Calculated properties

| compound | symmetry | system | measured | theory | remark | E_vac − E_F [eV] |
|---|---|---|---|---|---|---|
| V2WC3 | P-62c | (10-10) surface, 12.8 Å film | - | PBE | - | 4.12 |
| (101)-oriented BaIr2P2 surface | #139 | 3.8 Å thick | - | PBE | - | 4.46 |
| tungsten(IV) selenide (WSe2) | - | P dopant on a Se site (P_Se) in a sheet, +1% in-plane biaxial strain, 1 in 24 substituted | - | PBE | doubtful | 5.23 |
| TaWN2 | Pmn21 | (100) surface, 4.6 Å film | - | PBEsol | - | 3.62 |
| (110)-oriented body-centered cubic vanadium metal surface | - | 12.7 Å thick | V (Im-3m): work function 4.3 eV (bulk) | r2SCAN | - | 4.84 |
| WC | - | (11-20) film, about 9 Å thick, with As for the outermost C | - | PBE | - | 4.85 |
| NbBi | I41md | (110) surface, 6.8 Å film | - | WC | - | 3.99 |
| GeBiSbTe4 | - | Au dopant on a Ge site (Au_Ge) in a sheet, 1 in every 4 substituted | - | LDA | doubtful | 5.35 |